Computed values

r2SCAN gives an O atom (bonded to 1 In, 1 Ga and 1 Zn at 1.81 to 2.16 Å) in amorphous InGaZnO4 of low density (4.75 g/cm³) (defect-free, quenched sample 5) (remark: such values missed their lab check; a learned potential made the glass; the sign means little, as η is near 1) a ¹⁷O QCC (C_Q) of -3.65 MHz and an asymmetry parameter of the nuclear quadrupole interaction of 0.92.